DFT results

## monoclinic HfO2 [P21/c], S on O's site next to W on Hf's site, charge -1, spin 3/2, on the O site with 3 Hf at a mean 2.08 Å, about C1 symmetry, nucleus: S with 1 W at 2.29 Å and 2 Hf at 2.40 to 2.49 Å, part of the defect, 2.29 Å from the atom with the most spin
r2SCAN on HSE06 geometries results
³³S NQCC: -4.42 MHz
net spin within the atom's Voronoi cell: 0.084 electrons